According to r2SCAN+U, V3CrO8 [Cm] has a DOS effective mass m_d* of the conduction band of 4.6 mₑ, a conduction band effective density of states N_c at 300 K of 2.5e+20 per cm³, an energy distance to the next-lowest conduction band with the same spin orientation of 0.20 eV, an energy of the opposite-spin conduction band minimum above the CBM of 0.86 eV, an effective mass of a hole (m*_h) of 5.9 mₑ and a m*_DOS,h of 9.1 mₑ.
At the HSE level, C8H5ClO3 [P21/c] shows a calculated direct band gap of 3.25 eV and a calculated E_g^SOC of 3.25 eV.
According to r2SCAN+U+rVV10, Mn3Ag4CsCl12 [R32] has a volume per atom of 26.3 Å³ per atom.
At the r2SCAN+rVV10 level, PdTe2 [Pnma] shows an electronic density of states at the Fermi level N(E_F) of 0.42 per eV per atom.
According to r²SCAN, NbTi2Se4 [C2/m] has a Ti 3d PDOS at E_F (states/eV/Ti atom) of 0.87, a Nb 4d PDOS at E_F (states/eV/Nb atom) of 0.49 and a Se 4p PDOS at E_F (states/eV/Se atom) of 0.078.
According to r²SCAN, In4Sc3Y2 [Pnma] has an Y 4d PDOS at E_F (states/eV/Y atom) of 0.79, a Sc 3d PDOS at E_F (states/eV/Sc atom) of 0.87, an In 5s PDOS at E_F (states/eV/In atom) of 0.011 and an In 5p PDOS at E_F (states/eV/In atom) of 0.48.
At the r2SCAN+rVV10 level, NpPdNaSe3 [P21/m] shows a magnetic moment of 0.00 μ_B/atom.
According to r²SCAN, the 119Sn Mössbauer spectrum of MgPd14Sn [P4/mmm] has a Sn isomer shift δ (vs. CaSnO3 or SnO2) of 1.41 mm/s, a Mössbauer quadrupole splitting of tin of 0.15 mm/s, a principal component of the electric field gradient at the tin site of -1.77 ×10²¹ V/m² and an asymmetry parameter of the electric field gradient at Sn of 0.00.
According to r2SCAN+rVV10, Ba6AsSe2Cl3 [C2/m] has an imaginary part of the interband dielectric function at 3 eV of 2.0 and an imaginary part of the interband dielectric function at 5 eV of 3.0.
At the r²SCAN level, Mn2TiHf [Fm-3m] shows a reflectance dip wavelength of 630 nm and a reflectance at the dip of 34 %.
At the r²SCAN level, AgPd2Mg7 [P3m1] shows a Pd 4d orbital occupancy per atom of 9.7, an E_F-referenced center of mass of the occupied Pd 4d partial DOS of -3.20 eV, an Ag 4d orbital occupancy per atom of 9.9 and an E_F-referenced center of mass of the occupied Ag 4d partial DOS of -5.48 eV.
According to r²SCAN, Sr2MgSn8 [P4/mmm] has a minimum magnesium–tin bond distance d_min of 2.95 Å, a smallest tin–tin separation d_min of 3.27 Å and a minimum strontium–tin bond distance d_min of 3.41 Å.
According to r²SCAN, Fe4Ta [I4/m] has a bare intraband plasma frequency ħω_p of 4.75 eV, a position of the lowest plasmon resonance of 9.95 eV, a solar absorptivity of the opaque material of 42 %, a light transmittance τ_v of a 10 nm layer of 19 %, a hyperbolic bandwidth of 0.00 eV and an average interband ε₂ between 800 and 2500 nm of 32.
At the r²SCAN level, ZnMg3Ba4 [P4/mmm] shows a C11 of 27.7 GPa, a C12 of 11.5 GPa, a C13 of 14.0 GPa, a C33 of 26.1 GPa, a C44 of 17.7 GPa and a C66 of 16.8 GPa.
At the r2SCAN+rVV10 level, In2Te2S [I41md] shows an energy separation between the two highest valence bands of 0.00 eV.
At the r2SCAN+U level, CrAgF4 [Pmna] shows a mean Bader charge on silver atoms of 0.82 e, a mean Bader charge on chromium atoms of 2.08 e and a mean Bader charge on fluorine atoms of -0.72 e.
According to r²SCAN, AgSr2Ge [P21/m] has a C11 of 55.3 GPa, a C12 of 20.3 GPa, a C13 of 23.3 GPa, a C22 of 78.3 GPa, a C23 of 21.8 GPa and a C33 of 53.6 GPa.
According to r2SCAN+rVV10, Y3SmTl4S8 [R-3m] has a volume per atom of 26.0 Å³ per atom.
At the r²SCAN level, InPt9Cr2 [P4/mmm] shows a mean Bader atomic volume of chromium of 9.5 Å3, a mean Bader atomic volume of platinum of 16.9 Å3 and a mean Bader atomic volume of indium of 12.7 Å3.
According to r²SCAN, Sr2Au4Zn3Ga [P-4m2] has an imaginary part of the interband dielectric function at 0.5 eV of 106, an imaginary part of the interband dielectric function at 0.75 eV of 64, an imaginary part of the interband dielectric function at 1 eV of 40, an imaginary part of the interband dielectric function at 1.25 eV of 32, an imaginary part of the interband dielectric function at 1.5 eV of 24 and an imaginary part of the interband dielectric function at 2 eV of 17.
At the r²SCAN level, Au2LaBa [P4/mmm] shows a real part of the dielectric constant at a wavelength of 633 nm of -5.4 and an imaginary part of the dielectric constant at a wavelength of 633 nm of 11.
At the r2SCAN+rVV10 level, VKPS5 [C2/m] shows a DOS effective mass m_d* of the conduction band of 6.3 mₑ, a conduction band effective density of states N_c at 300 K of 4e+20 per cm³, an energy distance to the next-lowest conduction band with the same spin orientation of 0.22 eV, an energy of the opposite-spin conduction band minimum above the CBM of 0.67 eV, an effective mass of a hole (m*_h) of 2.5 mₑ and a m*_DOS,h of 2.1 mₑ.
At the r²SCAN level, Sc4CuAuC2 [P-6m2] shows a plasma frequency of 2.90 eV, a Fermi velocity v_F (rms) of 3.11 ×10⁵ m/s, a bulk resistivity × electron mean free path of 19.3 ×10⁻¹⁶ Ω m², a smallest principal plasma frequency of 2.20 eV, an ω_p,max of 3.19 eV and a ρ_0λ along the best axis of 16.0 ×10⁻¹⁶ Ω m².
At the r²SCAN level, In4Mg3Sr2 [Cmce] shows a R(450 nm) of 63 %, a R(550 nm) of 66 %, a R(633 nm) of 69 % and a R(650 nm) of 70 %.